Calculated properties

We ran r²SCAN+rVV10 on WGeO4 (space group P2_13) and found that its ΔE (vs. Pnna phase) is 75.24 meV/atom.